Simulation summary

## monoclinic Na2CoF6 (P21/c, no. 14)
r2SCAN+U results
density: 3.16 g/cm³
energy above competing phases: -67 meV/atom

## tetragonal MnSnO4 (I41md, no. 109)
r2SCAN+U results
density: 6.15 g/cm³
energy above competing phases: 59 meV/atom

## trigonal Cu2TaNbSe4 (P3m1, no. 156)
r2SCAN+rVV10 results
density: 8.03 g/cm³
energy above competing phases: 79 meV/atom
cohesive energy: 4.93 eV/atom

## Ba(OH)Cl·2H2O (Amm2)
r2SCAN+rVV10 results
density: 2.85 g/cm³
energy above competing phases: 42 meV/atom
cohesive energy: 3.96 eV/atom

## orthorhombic Pb2La2O7 (Cmc21, no. 36)
r2SCAN results
density: 7.94 g/cm³
energy above competing phases: 135 meV/atom
cohesive energy: 5.23 eV/atom

## tetragonal Y2AuBi (I4/mmm, no. 139)
r2SCAN results
density: 9.37 g/cm³
energy above competing phases: 297 meV/atom
cohesive energy: 4.23 eV/atom
states at Fermi level: 0.75 per eV per atom

## hexagonal Ba2CuSbTe (P63/mmc, no. 194)
r2SCAN results
density: 5.62 g/cm³
energy above competing phases: 26 meV/atom
cohesive energy: 3.88 eV/atom

## Mn5O8 (C2/m)
r2SCAN+U results
density: 4.23 g/cm³
energy above competing phases: 88 meV/atom
measured: density = 4.85 g/cm³ (monoclinic, 293 K)

## tetragonal MnAs (I4/mmm, no. 139)
r2SCAN results
density: 4.61 g/cm³
cohesive energy: 3.34 eV/atom
measured: MnAs (P63/mmc): density = 6.18 g/cm³

## rhombohedral Zr2Fe14Co3 (R-3m, no. 166)
PBE results
density: 7.80 g/cm³
energy above competing phases: 64 meV/atom
cohesive energy: 5.12 eV/atom
states at Fermi level: 0.96 per eV per atom

## Hf2Ni7Si5 (I4/mmm)
r2SCAN results
density: 8.61 g/cm³
energy above competing phases: 46 meV/atom
cohesive energy: 5.56 eV/atom
states at Fermi level: 0.53 per eV per atom

## monoclinic Li6GaSi (Cm, no. 8)
r2SCAN results
density: 1.89 g/cm³
energy above competing phases: 17 meV/atom
cohesive energy: 2.38 eV/atom
states at Fermi level: 0.14 per eV per atom